First-principles data

Ba3O9PaZr2 (space group P-3m1)
functional: r2SCAN
electronic density of states at the Fermi level N(E_F): 0.18 per eV per atom

CrO4Os (space group Cmmm)
functional: r2SCAN+U
absolute local spin moment on Cr including SOC: 2.36 μB
absolute local spin moment on Os including SOC: 0.28 μB

CrRh8 (space group I4/mmm)
functional: r2SCAN
remark: metallic, and in good metals electrons carry most of the heat
ratio of bulk to shear moduli (K/G): 1.64
v_l: 6.21 km/s
shear-wave speed c_s: 3.60 km/s
Debye velocity: 4.00 km/s
Debye temperature: 498 K
minimum lattice thermal conductivity: 1.3 W m⁻¹ K⁻¹

C10H10N4O6Zn (space group P21/c)
functional: r2SCAN+rVV10
3d-projected electron count per Zn site in the occupied bands: 10
occupied Zn 3d band center relative to the valence band maximum: -4.03 eV
2p-projected electron count per C site in the occupied bands: 2.6
occupied C 2p band center relative to the valence band maximum: -5.41 eV
2p-projected electron count per O site in the occupied bands: 4.8
occupied O 2p band center relative to the valence band maximum: -3.40 eV

As2EuHfO8 (space group C2)
functional: r2SCAN shifted to the HSE06 gap
RI (long-wavelength limit): 1.83
electronic contribution to the dielectric constant: 3.35
589 nm refractive index: 2.02
optical birefringence (λ → ∞): 0.090
Δn at 589 nm: 0.189
lowest photon energy with direct absorption coefficient α_dir ≥ 1 μm⁻¹: 2.25 eV

FeMg3Mo4O24Sr8 (space group C2/m)
functional: r2SCAN+U
avg. Bader charge (Sr): 1.64 e
avg. Bader charge (Mg): 1.76 e
avg. Bader charge (Fe): 1.59 e
avg. Bader charge (Mo): 2.90 e
avg. Bader charge (O): -1.32 e

SmRhSn (space group P-62m)
functional: r2SCAN
ΔH_f: -0.94 eV atom⁻¹

BaGa7Zn5 (space group Imm2)
functional: r2SCAN
avg. Bader charge (Ba): 1.16 e
avg. Bader charge (Zn): -0.03 e
avg. Bader charge (Ga): -0.14 e